| Crystal | Space group | Case | Theory | Remark | Result |
|---|---|---|---|---|---|
| amorphous HfO2 with 6.7 OH per 100 Å² of surface | - | reaction O-H* + Hf(MeCp)2Me2 → O-Hf(MeCp)Me2* + MeCpH (Hf(MeCp)2Me2 = dimethylbis(methylcyclopentadienyl)hafnium) at a full inhibitor layer of aniline (bound by aniline + OH* → C6H6N* + H2O; 4.2 per nm²), less one molecule per cell,, 1.19 nm² periodic slab, gas held at 10 Pa | transition-state theory on optB88-vdW//r2SCAN+rVV10 | not checked against measurements; a surface atom is drawn up, over an unknown barrier; an unconfirmed saddle; one patch of a glass that a learned potential made; with estimated vibrations | log10 of net reaction events per site per second at 150 °C, disregarding competing reactions -22.9; log10 of net reaction events per site per second at 250 °C, disregarding competing reactions -19.1; log10 of net reaction events per site per second at 350 °C, disregarding competing reactions -16.4 |
| LaNi | #63 | r²SCAN geometry, a < c < b setting | LAK | - | (ρ₀λ)_a, constant mean free path 11.2 ×10⁻¹⁶ Ω m²; (ρ₀λ)_b, constant mean free path 20.7 ×10⁻¹⁶ Ω m²; c-axis ρ₀λ figure of merit in the constant-mean-free-path approximation 8.71 ×10⁻¹⁶ Ω m²; ρ×λ figure of merit (constant mean free path, from the isotropic average of the conductivity tensor) 11.9 ×10⁻¹⁶ Ω m² |
| shorted FeCAP made of (001)-oriented Pca21 Hf0.5Zr0.5O2 and Mo(110) electrodes | - | 8 cation planes thick, ordered alloy, bcc Mo strained to fit the film, abrupt single-domain model, polarization counted from cubic fluorite, with 1/2 F added for each outermost cation at its top interface, polarized toward the top interface, planes counted from the interface that the polarization points away from | r2SCAN+rVV10 | not checked against measurements | g(EF) for cation layer 7 0.0052 per eV per cation; g(EF) for cation layer 8 0.13 per eV per cation |
| θ-CuAl2(001), Al-terminated: cyclo[CCH2CH2CHCHCHCH2CH]* → cyclo[CCH2CHCHCHCHCH2CH]* + H* | - | - | r2SCAN+rVV10//rev-vdW-DF2 | not checked against measurements | reaction energy for separately adsorbed reactants and products 0.64 eV |
| amorphous GaZnO_x (Ga/Zn = 5/1) | - | Ga atom (with a share of the trapped electrons; neighbours O at 1.92, 1.92 and 1.93 Å; H at 2.15 Å; nearest metal Ga at 2.44 Å; 1.54 Å from the defect) at an O vacancy holding one H (charge -1; as H on metal; the missing O was bonded to 3 Ga; nearest metals Ga at 1.5 Å, Ga at 1.7 Å, Ga at 1.9 Å, Ga at 3.3 Å and Ga at 3.5 Å) | LAK ΔSCF on r2SCAN geometries | not checked against measurements; a learned potential made the glass; metals trap two of the electrons, and in HSE06 such forms are almost never as stable as charge +1; without the cell's charged background, about 0.2 eV higher per unit of positive charge | Ga 2p XPS binding energy shift vs. the mean over Ga atoms in the defect-free film -0.48 eV |
| the gas-phase reaction SiH3(NSi2H6) → SiH3 + NSi2H6 | - | NSi2H6: disilylamido | PBE0-D3(BJ) | - | Si-L bond length in the reactant (L = leaving ligand, bound through N) 1.735 Å; overall Wiberg-Mayer bond order between the leaving ligand and the rest of the complex 0.85; relaxed force constant of the bond that breaks 389 N/m; total Bader charge of the departing ligand in the reactant complex -0.79 e; unrelaxed electronic dissociation energy 461 kJ/mol |
| 4H-SiC | P63mc | interstitial Ta, 4H polytype, charge -1, atom: Si with 4 C at 1.87 to 2.03 Å and 1 Ta at 2.39 Å, 2.4 Å from the defect | r2SCAN ΔSCF | such values missed their lab check; the frozen core may make Si's shifts 10 to 20% too large | silicon 2p core-electron binding energy minus its value at the same site in the defect-free lattice -0.72 eV; Si 2p XPS chemical shift vs. the mean of all silicon sites in the defect-free crystal -0.74 eV; Si 2p initial-state CLS vs. the equivalent site in defect-free bulk -0.41 eV; screening contribution to the Si 2p binding-energy shift with respect to the corresponding site in the pristine crystal -0.31 eV |
| gaseous MnBr3⁻ | - | anion of: manganese tribromide | ωB97M-V//ωB97X-D3(BJ) | - | spin multiplicity of the ground state 6 |
| [Ga(NH3)3(OH)(H2O)2]²⁺ dissolved in water | - | singlet octahedral complex | ωB97M-V/SMD//B3LYP-D4 with 12 explicit outer waters | - | total outer-water charge (IAO) 0.29 e |
| NH2/H-terminated AlN(10-10) (one NH2 on each surface Al, one H on each surface N) | - | band of the antisymmetric deformation of CH3 bonded to C (mixed with the antisymmetric deformation of CH3 bonded to N; scissor of CH2 bonded to C and N; 5 modes per cell) at the reacting site after the step N-H* + Hf(NEtMe)4 → N-Hf(NEtMe)3* + HNEtMe, in-plane cell area of 0.9 nm² | r2SCAN+rVV10 | not checked against measurements; noisy force constants; the product may have lower forms | per-cell infrared absorption intensity for light polarized normal to the surface 4.0 km/mol |
| gaseous Mo(C6H6)(CO)2 | - | name: (benzene)dicarbonylmolybdenum | binary-encounter-Bethe (BEB) theory on Hartree-Fock orbitals with an ωB97M-V threshold | not checked against measurements; Hartree-Fock's electronic state may differ from DFT's | total electron ionization cross section at 50 eV 22.3 Å²; total electron ionization cross section at 70 eV 23.7 Å²; total electron ionization cross section at 100 eV 23.3 Å²; total electron ionization cross section at 200 eV 18.8 Å²; total electron ionization cross section at 500 eV 11.2 Å²; total electron ionization cross section at 1000 eV 6.86 Å² |
| beta-Si3N4 (0001) (clean surface) | - | surface Si atom (bonded to H and 3 N; 0.2 Å below the adsorbate-free surface's top heavy atom; one of 2 alike) beside reacted SiH4 (split into SiH3 (on N and Si) and H (on Si)), adsorbate coverage of 0.67 per nm² | r2SCAN ΔSCF on r2SCAN+rVV10 geometries | its lab check passed, but had no case like this; the surface is metastable, as it has a lower form; other products may be lower | BE(Si 2p3/2) relative to E_vac of the surface prior to adsorption (single-line experimental calibration) 107.23 eV; silicon 2p3/2 core-electron binding energy shift (ΔCEBE) from the same level in the substrate 0.42 eV; Si 2p3/2 initial-state shift vs. the substrate line 0.28 eV; relaxation contribution to the Si 2p3/2 chemical shift with respect to the substrate peak 0.14 eV |
| added aluminum atom in amorphous SiO2 of low density | - | q = +1 e, averaged over the simulation cells | DFT-r2SCAN | the glass is a bond-switching model; an electronic state is unsure | Q_Bader(Al) at the saddle point of the migration path 2.08 e; total magnetisation at the diffusion saddle point 0 μB; shortest interatomic distance to Al at the migration transition state 1.71 Å; network deformation energy of the glass in the activated state of the diffusion hop 7.62 eV |
| the reaction CH3C(CH3)OH* → CH3C(CH3)O* + H* on Ru(0001) | - | - | rev-vdW-DF2 | not checked against measurements | reaction energy for separately adsorbed reactants and products -0.54 eV |
| clean Mo(110) | - | tetrakis(dimethylamido)hafnium adsorbed on a full inhibitor layer of butanal (bound by butanal → C4H7O* + ½ H2; 5.9 per nm²), 1.54 nm² periodic slab, gas held at 10 Pa | transition-state theory on r2SCAN+rVV10 | not checked against measurements; with estimated vibrations | common logarithm of the fraction of sites occupied by the intact molecule at equilibrium at 250 °C, disregarding reactions -10.2 |
| rutile-based superlattice of TiO2 and ZrO2 layered parallel to the (110) plane | - | 1/1 periodicity in cation planes, stress-free cell of Pc symmetry | r2SCAN+rVV10 | not checked against measurements | mean bond distance around Ti 1.940 Å; shortest Ti–ligand distance 1.801 Å; ECoN(Ti) 4.9; maximum displacement of titanium atoms from their ideal sites 0.26 Å; mean bond distance around Zr 2.075 Å; shortest Zr–ligand distance 2.054 Å |
| oxidative attack of H2O2 on the Si–Ge bond of the SiH3–GeH3 cluster model of SiGe in water | - | with 3 extra water molecules treated explicitly, 1 mol L⁻¹ etchant, oxidation via a multistep mechanism | ωB97M-V/C-PCM//B3LYP-D4 | this method missed its lab check; the change with temperature is unreliable; ωB97M-V's barriers for Ge and SiGe are far above those from measured etch rates | base-10 logarithm of the per-bond Eyring rate in s⁻¹ at 80 °C and an etchant concentration of 1 mol L⁻¹ -9.5 |
| methylated amorphous SiO2 with 2.8 × 10¹⁴ Si-CH3/cm² and 1.4 × 10¹⁴ OH/cm² (SiOCH model) | - | (1-ethyl-1,4-cyclohexadiene)(ethylbenzene)ruthenium adsorbed on a full inhibitor layer of (dimethylamino)trimethylsilane (bound by SiMe3(NMe2) + H* → SiC3H9* + C2H7N; 0.7 per nm²), A = 1.45 nm² per cell | transition-state theory on r2SCAN+rVV10 | not checked against measurements; crowded by its periodic images; one patch of a glass that a learned potential made; the slab may have a lower form; with estimated vibrations | Arrhenius E_des for intact molecular desorption at 250 °C 0.68 eV; log10 of the desorption prefactor of the molecularly adsorbed species in s⁻¹ at 250 °C 19.1; log10 of the rate coefficient for molecular desorption in s⁻¹ at 150 °C 11.0; log10 of the rate coefficient for molecular desorption in s⁻¹ at 250 °C 12.5 |
| bromellite (beryllium monoxide) | - | H interstitial defect, charge state -1, free-carrier scattering neglected, defect concentration 1 × 10²⁰ cm⁻³, directionally averaged | r2SCAN + T-matrix and Boltzmann transport | this method missed its lab check on dopants that give free carriers; the defect's scattering is probably a little low | lattice thermal conductivity (LTC) at T = 200 K 310 W/mK; lattice thermal conductivity (LTC) at T = 400 K 145 W/mK; lattice thermal conductivity (LTC) at T = 600 K 99.1 W/mK |
| In,Nb co-doped antipolar orthorhombic Pbca ZrO2 with 12.5% In and 12.5% Nb on the cation sites | - | fully relaxed, single Zr24In4Nb4O64 SQS | r2SCAN+rVV10 | not checked against measurements | relative energy with respect to the ferroelectric Pca2_1 phase -11.8 meV per formula unit |
| sigma 9 asymmetric [1-10] tilt boundary between the (11 11 -1) and (-1-11) faces of two fcc Rh grains | - | - | DFT-r2SCAN | this method missed its lab check | grain boundary energy 1.309 J/m^2; excess volume per unit interface area 0.29 Å |
| threefold-coordinated N with a dangling bond (bonded to three Ga) near the Al2O3/GaN(0001) interface | - | 1.1 Å into the GaN from interface 2, the N face, (000-1), of GaN against Al2O3, total charge 0, reaction: among the atoms of N• + H2, a step that breaks N-H and forms N-H | HSE06 + transition-state theory with a kT/h prefactor | one path at one site in one model; a more direct path may be much lower; the dangling bond's spin starts on another atom; not checked against measurements | log10(k_forward [s⁻¹]), ZPE included, at 125 °C 5.3; log10(k_forward [s⁻¹]), ZPE included, at 400 °C 8.7; zero-point-corrected log10 of the reverse reaction rate in s⁻¹ at 125 °C 5.3; zero-point-corrected log10 of the reverse reaction rate in s⁻¹ at 400 °C 8.7 |
| perovskite SrTiO3 with 1 Hf for Ti in 4 formula units | - | (001) film clamped to the lattice of SrVO3, space group P4, pseudocubic axes a ≤ b | DFT-PBEsol | not checked against measurements; for one orientation of the dopants; omits the quantum motion that keeps real SrTiO3 non-polar; includes local shifts around the defects | site-averaged Ti polar displacement δa 0.000 Å; mean polar off-centring of titanium along the b axis 0.000 Å; mean polar off-centring of titanium along the c axis 0.125 Å |
| Zr5Te4 | #87 | after r2SCAN structural relaxation | PBEsol + Boltzmann transport with a constant mean free path | the same calculation in r2SCAN missed its lab check; a component's sign depends on the scattering that is assumed | ordinary Hall coefficient for B ∥ a and ωcτ ≪ 1 at 295 K (RH < 0 for electrons) 0.528 ×10⁻¹⁰ m³/C; ordinary Hall resistivity per unit field ρH/B at 295 K for weak B along c (negative for electron-like conduction) 5.45 ×10⁻¹⁰ m³/C; directional mean of the ordinary Hall coefficient for ωcτ ≪ 1 at 295 K (RH < 0 for electrons) 2.17 ×10⁻¹⁰ m³/C |